Simulation summary

Compound & Symmetry & Case & Theory & Remark & Total magnetic moment per atom [μB per atom] \\
\hline
TiMnO4 & Cmmm & +1.6% equibiaxial strain in (100) & LDA & - & 0.0 \\
FeV4S8 & F-43m & - & PBEsol & - & 0.4 \\
Ru2Eu2Mg & P4/mbm & - & PBE+U & - & 3.1 \\
GaMnCu2Se4 & I-4 & +1.6% equibiaxial strain in (001), other strain components zero & PBEsol & - & 0.5 \\
Fe3CoPt3Ni5 & Pmmm & +0.75% shear strain between [001] and [100] & PBEsol & - & 1.2 \\
Au5Ni3 & P4mm & - & PBEsol & - & 0.1 \\
α-MnS & Fm-3m & at 3 GPa & HSEsol & not the ground state & 2.5 \\
MoTaO4 & Cmmm & - & PBE & doubtful & 0.0 \\
MnSn2 (manganese distannide) & I4/mcm & -2.25% equibiaxial strain in (100) & PBE & - & 0.6 \\
Zn6CuO7 & Imm2 & - & PBE & - & 0.1 \\
AgFeMnO4 & Imma & - & PBE & not the ground state & 1.0 \\
Fe3RuN & C2 & - & PBE & - & 1.3 \\
Ni2Sr3O5 & Immm & - & PBE & - & 0.1 \\
Co7Pd & Fmmm & - & PBEsol & - & 1.5 \\
NiPdCoMn & Pmm2 & - & PBEsol & - & 1.5 \\
EuPt2Sn3 & Cmcm & - & PBE+U & - & 1.2 \\